Computed values

At the PBE+D3(BJ) level, an ultrathin sheet of WMoSe4 [No. 59] (1-layer slab) shows a cleavage energy of 0.57 J m-2.
According to PBE+D3(BJ), a sheet of BiSbSTe2 [R3m] (1 layer) has a cleavage energy of 0.49 J m-2.
According to rVV10, an ultrathin sheet of WSeTe [No. 186] (2-layer-thick film) has a cleavage energy of 0.52 J m-2.
According to rev-vdW-DF2, an ultrathin sheet of Sn2SSe [No. 26] (4-layer-thick film) (remark: doubtful) has a cleavage energy of 0.48 J m-2.
According to rev-vdW-DF2, an ultrathin sheet of BN (boron nitride) [No. 42] (3-layer-thick film) has a cleavage energy of 0.37 J m-2.
According to LDA, an ultrathin sheet of GeIn2Te4 [No. 160] (2-layer-thick film) has a cleavage energy of 0.28 J m-2.
According to r2SCAN+D3(BJ), an ultrathin sheet of ZnI2 (zinc(II) iodide) [No. 137] (1-layer slab) has a cleavage energy of 0.20 J m-2.
At the PET-OMAD-S+D3(BJ) (machine-learned potential) level, an ultrathin sheet of epsilon-indium(II) selenide (3-layer-thick film) shows a cleavage energy of 0.52 J m-2.